{"formula": "V_Ge near the interface of SiO₂ on strain-relaxed Si₀.₂₅Ge₀.₇₅(001)", "case": "9.0 Å into the Si0.25Ge0.75 from interface 2, at a site bonded to 3 Ge + 1 Si", "xc": "DFT-HSE06", "remark": "one site in one model; a nearby site is lower; a lower state of another sort isn't counted; not converged with the cell's size; this method missed its lab check", "-1/-2 CTL relative to the Si₀.₂₅Ge₀.₇₅ VBM [eV]": 0.37, "thermodynamic transition level (-1/-2), energy below the conduction band edge of Si₀.₂₅Ge₀.₇₅ [eV]": 0.46, "(-1/-2) charge transition level above the VBM of amorphous SiO₂ [eV]": 4.73, "trap level (-1/-2) below E_C of a-SiO₂ [eV]": 2.74}